Calculations on rhombohedral Pt2Cu3 (R-3m, No. 166) with MEAM (force field) yield an average volume per atom of 13.4 Å³ per atom.

With PET-OMAD-S (machine-learned potential), we obtain for matlockite (PbFCl) (-2% equibiaxial strain in (100)) an E_strained − E_unstrained of 3.759 meV per atom and an average in-plane stress (σxx + σyy)/2 (tensile > 0) of -1.499 GPa.

With MACE-MPA-0 (machine-learned potential), we obtain for InGa2AlS6 (R3) a wavenumber of the lowest-lying optical phonon at the Brillouin zone centre (negative if imaginary) of 62.60 cm^-1.

With PBE+D3(BJ), we obtain for monoclinic Hf5S6Se4 (Cm, No. 8) (-1% equibiaxial strain in (001)) (remark: doubtful) an electron effective mass of 0.47 m_e.